When the reaction SiHF3* → SiHF2* + F* on Pt(111) is calculated with rev-vdW-DF2 (remark: it probably has a faster way to split; DFT didn't follow the whole path), the F-Si distance in the transition state (breaking bond) is 2.19 Å, the magnitude of the transition state's imaginary frequency (rigid slab) is 117 cm-1, the net Bader charge on the adsorbate in the transition state is -0.06 e and the zero-point correction to the forward barrier is -0.04 eV.